First-principles data

| Formula | Space group | Theory | Highest longitudinal-optic (LO) polar mode frequency [cm^-1] |
|---|---|---|---|
| NiGaO₃ | P-1 | r2SCAN+U and HSE06 | 715 |
| RbBa2(N3)5 | P2/c | DFT (r2SCAN) | 2208 |
| MnInBr3 | Pnma | r2SCAN+U+rVV10 and PBEsol+U | 213 |
| Sr₄SbAsO | I4mm | r2SCAN and r2SCAN+rVV10 | 369 |
| GeTa₂O₆ | Cc | DFT (r2SCAN) | 944 |
| Na3Cu(NO3)(P2O7)·3H2O | P21/m | r2SCAN and HSE06 | 3736 |
| PrBr3 | P63/m | r2SCAN and r2SCAN+rVV10 | 190 |
| O1-cobalt dioxide | P-3m1 | r2SCAN+U+rVV10 and HSE06 | 732 |